Calculated properties

According to DFT-PBEsol, GeLaNiZn (R3m) has a ΔHf of -0.49 eV per atom.

According to rVV10, S₂Se₂VW (Cm) has a ΔHf of -0.74 eV per atom.

According to DFT-PBEsol, Au₃CuScSn (R3m) has a ΔHf of -0.31 eV per atom.

At the DFT-PBEsol level, BiO₆Sr₂Ta (R3̄) shows a ΔHf of -2.60 eV per atom.